Calculated properties

Crystal; Space group; Functional; Enthalpy of formation [eV per atom]
Sn3Ge5; I-42m, tetragonal; r²SCAN; 0.0